Computed values

An ordered monolayer of the thiol C11H25NS (R-SH → RS* + H*, R = 11-aminoundecyl, H* on a surface anion) on bare α-Al2O3(0001) (3.41 molecules per nm², 2 per cell) was studied in optB88-vdW on rev-vdW-DF2 geometries (remark: not checked against measurements), where its ΔE_rxn per molecule (vs uncoated surface + gas, negative if favourable) equals -2.79 eV.
An ordered monolayer of the thiol C6H6S (R-SH → RS* + ½ H2, R = phenyl) on unmodified TiN (100) surface (4.48 molecules per square nanometre, with 2 in the computational cell) was studied in r2SCAN+rVV10 on rev-vdW-DF2 geometries (remark: not checked against measurements), where its ΔE_rxn per molecule (vs uncoated surface + gas, negative if favourable) equals -1.53 eV and its work function of the unfunctionalized surface equals 2.78 eV.
Within BEEF-vdW on rev-vdW-DF2 geometries, an ordered monolayer of the amine C4H11N (R-NH2 → RNH2*, R = butyl) on bare (101)-oriented anatase TiO2 substrate (3.45 molecules per square nanometre, with 2 in the computational cell) (remark: not checked against measurements) is found to have a ΔE_rxn per molecule (vs uncoated surface + gas, negative if favourable) of -1.14 eV.
Within rev-vdW-DF2, an ordered monolayer of the thiol C10H5F17S (R-SH → RS* + ½ H2, R = 1H,1H,2H,2H-perfluorodecyl) on Cu(100) (clean surface) (3.16 molecules per square nanometre, with 1 in the computational cell) (remark: not checked against measurements; without the metal adatoms that real thiolates bind) is found to have a ΔE_rxn per molecule (vs uncoated surface + gas, negative if favourable) of -2.07 eV and a reaction energy per unit area relative to the uncoated surface and gas-phase molecules (negative = favorable) of -6.5 eV/nm².
An ordered monolayer of the amine C12H27N (R-NH2 → RNH2*, R = dodecyl) on bare Co(0001) (3.81 molecules per nm², 1 per cell) was studied in r2SCAN+rVV10 on rev-vdW-DF2 geometries (remark: not checked against measurements), where its ΔE_rxn per molecule (vs uncoated surface + gas, negative if favourable) equals -1.85 eV and its work function of the unfunctionalized surface equals 5.12 eV.
Within optB88-vdW on rev-vdW-DF2 geometries, an ordered monolayer of the amine C8H19N (R-NH2 → RNH2*, R = octyl) on pristine (-111) facet of monoclinic-phase ZrO2 (2.25 molecules per square nanometre, with 1 in the computational cell) (remark: not checked against measurements) is found to have a ΔE_rxn per molecule (vs uncoated surface + gas, negative if favourable) of -2.26 eV.
Within optB88-vdW on rev-vdW-DF2 geometries, an ordered monolayer of the thiol C4H10S (R-SH → RS* + H*, R = butyl, H* on a surface anion) on pristine (-111) facet of monoclinic-phase HfO2 (4.58 molecules per square nanometre, with 2 in the computational cell) (remark: not checked against measurements; protons moved, so the layer isn't quite the equation's product) is found to have a ΔE_rxn per molecule (vs uncoated surface + gas, negative if favourable) of -1.59 eV.
An ordered monolayer of the thiol C7H8S (R-SH → RS* + ½ H2, R = benzyl) on Au(111) (clean surface) (4.58 molecules per square nanometre, with 2 in the computational cell) was studied in BEEF-vdW on rev-vdW-DF2 geometries (remark: not checked against measurements; without the metal adatoms that real thiolates bind; without the herringbone reconstruction), where its ΔE_rxn per molecule (vs uncoated surface + gas, negative if favourable) equals -0.46 eV.
Within optB88-vdW on rev-vdW-DF2 geometries, an ordered monolayer of the phosphonic acid C18H39O3P (R-PO(OH)2 → RPO3H* + H*, R = octadecyl, H* on a surface anion) on bare wurtzite ZnO(10-10) (3.98 molecules per nm², 2 per cell) (remark: not checked against measurements; a proton has passed between the heads, so the equation gives their average form) is found to have a ΔE_rxn per molecule (vs uncoated surface + gas, negative if favourable) of -5.08 eV.
An ordered monolayer of the alkyne C20H38 (R-C≡CH → RCC* + ½ H2, R = octadecyl) on Ru(0001) (clean surface) (5.29 molecules per square nanometre, with 1 in the computational cell) was studied in rev-vdW-DF2 (remark: not checked against measurements), where its ΔE_rxn per molecule (vs uncoated surface + gas, negative if favourable) equals -3.87 eV, its reaction energy per unit area relative to the uncoated surface and gas-phase molecules (negative = favorable) equals -20.5 eV/nm² and its work function of the unfunctionalized surface equals 5.35 eV.
An ordered monolayer of the alcohol C10H5F17O (R-OH → RO* + H*, R = 1H,1H,2H,2H-perfluorodecyl, H* on a surface anion) on pristine (001) facet of monoclinic-phase WO3 (3.69 molecules per square nanometre, with 2 in the computational cell) was studied in BEEF-vdW on rev-vdW-DF2 geometries (remark: not checked against measurements; protons moved, so the layer isn't quite the equation's product), where its ΔE_rxn per molecule (vs uncoated surface + gas, negative if favourable) equals -1.72 eV.
Within rev-vdW-DF2, an ordered monolayer of the aminosilane C22H49NSi (O-H* + R-SiMe2(NMe2) → O-SiMe2R* + HNMe2, R = octadecyl) on 4H-SiC(0001), with one OH on each top Si atom (3.05 molecules per square nanometre, with 1 in the computational cell) (remark: not checked against measurements; on the hexagonally stacked one of this polytype's two terraces) is found to have a ΔE_rxn per molecule (vs uncoated surface + gas, negative if favourable) of -1.36 eV and a reaction energy per unit area relative to the uncoated surface and gas-phase molecules (negative = favorable) of -4.2 eV/nm².
An ordered monolayer of the thiol C12H10S (R-SH → RS* + ½ H2, R = biphenyl-4-yl) on W(110) (clean surface) (4.04 molecules per square nanometre, with 2 in the computational cell) was studied in optB88-vdW on rev-vdW-DF2 geometries (remark: not checked against measurements), where its ΔE_rxn per molecule (vs uncoated surface + gas, negative if favourable) equals -3.23 eV.
Within BEEF-vdW on rev-vdW-DF2 geometries, an ordered monolayer of the alkene C14H12 (Si-H* + R-CH=CH2 → Si-CH2CH2R*, R = biphenyl-4-yl) on H/Si(100)-(2×1) (1 H on each dimer atom) (3.38 molecules per square nanometre, with 2 in the computational cell) (remark: not checked against measurements) is found to have a ΔE_rxn per molecule (vs uncoated surface + gas, negative if favourable) of -1.60 eV.
Within BEEF-vdW on rev-vdW-DF2 geometries, an ordered monolayer of the thiol C10H5F17S (R-SH → RS* + ½ H2, R = 1H,1H,2H,2H-perfluorodecyl) on Ag(111) (clean surface) (3.47 molecules per square nanometre, with 1 in the computational cell) (remark: not checked against measurements; without the metal adatoms that real thiolates bind) is found to have a ΔE_rxn per molecule (vs uncoated surface + gas, negative if favourable) of -1.27 eV.
Within BEEF-vdW on rev-vdW-DF2 geometries, an ordered monolayer of the thiol C12H26S (R-SH → RS* + H*, R = dodecyl, H* on a surface anion) on bare rutile SnO2(110) (4.66 molecules per square nanometre, with 2 in the computational cell) (remark: not checked against measurements; sensitive to the slab's thickness; the slab's gap closes, so charge may pass between its sides) is found to have a ΔE_rxn per molecule (vs uncoated surface + gas, negative if favourable) of -1.48 eV.
Within r2SCAN+rVV10 on rev-vdW-DF2 geometries, an ordered monolayer of the phosphonic acid C10H6F17O3P (R-PO(OH)2 → RPO3* + H2, R = 1H,1H,2H,2H-perfluorodecyl) on Mo(110) (clean surface) (2.38 molecules per square nanometre, with 1 in the computational cell) (remark: not checked against measurements) is found to have a ΔE_rxn per molecule (vs uncoated surface + gas, negative if favourable) of -4.20 eV and a work function of the unfunctionalized surface of 4.76 eV.
Within optB88-vdW on rev-vdW-DF2 geometries, an ordered monolayer of the phosphonic acid C12H27O3P (R-PO(OH)2 → RPO3* + H2, R = dodecyl) on Ta(110) (clean surface) (4.35 molecules per square nanometre, with 1 in the computational cell) (remark: not checked against measurements) is found to have a ΔE_rxn per molecule (vs uncoated surface + gas, negative if favourable) of -5.29 eV.